According to DFT-HSE06, a substitutional phosphorus impurity at the tellurium site (P_Te) in Sc₆RuTe₂ in P31m, no. 157 (sublattice concentration 1/6) has a substitutional energy of -0.56 eV.
At the DFT-PBEsol level, Hf substituting for Zr (site 2 of 2) in CaZr3N4 in P63/mmc (1 in 18) shows a substitutional energy of -0.07 eV.
According to DFT-PBEsol, a substitutional germanium impurity at the arsenic site (Ge_As) in CuGa₃As₂Se₂ in P-4m2, no. 115 (sublattice concentration 1/8) has a substitutional energy of 0.79 eV.
At the DFT-HSE06 level, a substitutional platinum impurity at the nickel site (Pt_Ni) (site 1 of 3) in Ni₃Bi₂Se₂ in C2/m, no. 12 (sublattice concentration 1/12) shows a substitutional energy of -0.20 eV.
According to DFT-r2SCAN, a substitutional indium impurity at the zinc site (In_Zn) (site 6 of 7) in ordered Cd₀.₁₂₅Zn₀.₈₇₅Te in Cm, no. 8 (sublattice concentration 1/21) (remark: doubtful) has a substitutional energy of 1.28 eV.
According to DFT-r2SCAN, Mg substituting for In in InGaSSe in P2/m (1 in 8) (remark: doubtful: it includes the strain energy of another functional's geometry) has a substitutional energy of 0.35 eV.
At the DFT-r2SCAN level, a substitutional barium impurity at the lanthanum site (Ba_La) in La₂BiS in R-3m, no. 166 (sublattice concentration 1/14) shows a substitutional energy of 0.35 eV.
At the DFT-PBEsol level, a substitutional lead impurity at the scandium site (Pb_Sc) (site 2 of 5) in YSc₅InN₇ in R3m, no. 160 (sublattice concentration 1/15) (remark: doubtful) shows a substitutional energy of 7.06 eV.
At the DFT-PBEsol level, a substitutional cadmium impurity at the indium site (Cd_In) (site 2 of 2) in In₄Al₃Sb₇ in Imm2, no. 44 (sublattice concentration 1/8) shows a substitutional energy of 0.49 eV.
According to DFT-PBEsol, a substitutional aluminum impurity at the indium site (Al_In) (10-fold site) in Ba₄SrIn₆ in P-6m2, no. 187 (sublattice concentration 1/18) has a substitutional energy of 0.47 eV.
According to DFT-PBEsol, a substitutional germanium impurity at the aluminum site (Ge_Al) in CaAl₂B₂O₇ in R32, no. 155 (sublattice concentration 1/8) has a substitutional energy of 5.73 eV.
According to DFT-r2SCAN, Fe substituting for V in VIr3 in Pm-3m (1 in 8) has a substitutional energy of 1.51 eV.
According to DFT-PBEsol, a substitutional calcium impurity at the lanthanum site (Ca_La) in Mg₁₀LaPd₂ in Fmmm, no. 69 (sublattice concentration 1/4) has a substitutional energy of 0.31 eV.
According to r2SCAN+D4, a substitutional chlorine impurity at the selenium site (Cl_Se) in La₆As₃TeSe₂ in P-1, no. 2 (sublattice concentration 1/6) (remark: doubtful: it includes the strain energy of another functional's geometry) has a substitutional energy of 0.58 eV.
According to DFT-r2SCAN, a substitutional silver impurity at the copper site (Ag_Cu) in Pt₅Cu₂Ga in Pbam, no. 55 (sublattice concentration 1/8) has a substitutional energy of 0.71 eV.
At the DFT (LDA) level, a substitutional arsenic impurity at the antimony site (As_Sb) in Cs₂AuSb in Cmcm, no. 63 (sublattice concentration 1/8) (remark: doubtful: it includes the strain energy of another functional's geometry) shows a substitutional energy of -0.06 eV.
According to DFT-PBEsol, a substitutional bismuth impurity at the tellurium site (Bi_Te) (next to 1 Cd and 5 Pb) in Pb₅CdSe₃Te₃ in P1, no. 1 (sublattice concentration 1/6) has a substitutional energy of 1.47 eV.
At the DFT-HSE06 level, a substitutional zirconium impurity at the iron site (Zr_Fe) (site 1 of 2) in Fe₃O₄ (ferrosoferric oxide) in Amm2, no. 38 (sublattice concentration 1/18) (remark: doubtful: it includes the strain energy of another functional's geometry) shows a substitutional energy of -6.25 eV.
At the DFT (LDA) level, a substitutional phosphorus impurity at the bismuth site (P_Bi) in Sr₂Ca₂SbBiO in I4mm, no. 107 (sublattice concentration 1/5) (remark: doubtful: it includes the strain energy of another functional's geometry) shows a substitutional energy of -0.34 eV.
At the rVV10 level, a substitutional arsenic impurity at the selenium site (As_Se) in ordered WSe₀.₅Te₁.₅ in P-3m1, no. 164 (sublattice concentration 1/8) (remark: doubtful) shows a substitutional energy of 1.23 eV.
According to DFT-HSE06, a substitutional bromine impurity at the chlorine site (Br_Cl) (site 1 of 2) in RbICl₆ in C2/m, no. 12 (sublattice concentration 1/24) (remark: doubtful: it includes the strain energy of another functional's geometry) has a substitutional energy of 0.21 eV.
According to DFT-HSE06, a substitutional arsenic impurity at the oxygen site (As_O) (4-fold site) in Ca₂SnO₄ (dicalcium stannate) in Pbam, no. 55 (sublattice concentration 1/16) has a substitutional energy of 6.41 eV.
At the DFT-PBEsol level, a substitutional magnesium impurity at the cadmium site (Mg_Cd) in chalcopyrite cadmium tin diarsenide in I-42d, no. 122 (sublattice concentration 1/8) shows a substitutional energy of -0.73 eV.
At the DFT-HSE06 level, a substitutional titanium impurity at the zirconium site (Ti_Zr) in ZrPd₂Cu in Pmmn, no. 59 (sublattice concentration 1/8) shows a substitutional energy of 0.62 eV.